When cadmium germanium nitride [I-42d] is calculated with GW (G0W0@r2SCAN), the theoretical direct gap Eg^dir is 2.17 eV, the theoretical electronic band gap Eg with SOC included is 2.17 eV and the theoretical smallest same-k valence-to-conduction gap with SOC is 2.17 eV.